Computed values

Formula	Space group	Case	Functional	Remark	Substitution energy [eV]
Cd2Ba2Sb3	No. 12	Zn atom occupying a Cd lattice site (site 1 of 2), substitution level 1/8	r2SCAN	-	0.28
Sr2GeTe4	No. 40	P atom occupying a Te lattice site (site 3 of 3), substitution level 1/16	r2SCAN	-	2.04
SnGeSi2O8	No. 10	Ga atom occupying a Sn lattice site, substitution level 1/4	r2SCAN	-	0.33
BiCuSr	No. 194	Pd atom occupying a Cu lattice site, substitution level 1/8	LDA	doubtful: it includes the strain energy of another functional's geometry	-0.76
InAu6	No. 123	Mg atom occupying an In lattice site, substitution level 1/4	LDA	doubtful: it includes the strain energy of another functional's geometry	-1.14
La3Ga3Al	P-1	Gd substituting for La (next to 4 Al and 7 Ga), 1 in 12	PBEsol	-	-0.03
Y2C3N6	No. 12	Ge atom occupying a N lattice site (site 3 of 3), substitution level 1/18	PBEsol	-	5.70
Ni2ZrSi2	No. 139	Pb atom occupying a Ni lattice site, substitution level 1/10	PBEsol	-	4.64
Ga2In2As3Sb	No. 42	Ge atom occupying a Sb lattice site, substitution level 1/4	PBEsol	-	0.64
ZnLa2BaS5	No. 140	Ca atom occupying a La lattice site, substitution level 1/8	r2SCAN	-	2.47
vanadium monoselenide	No. 63	Na atom occupying a vanadium lattice site, substitution level 1/16	r2SCAN	-	0.04
NbRbCs2OF5	No. 107	Ta atom occupying a Nb lattice site, substitution level 1/4	HSE06	doubtful: a missing or small moment may come from starting with too little spin, or none	-0.12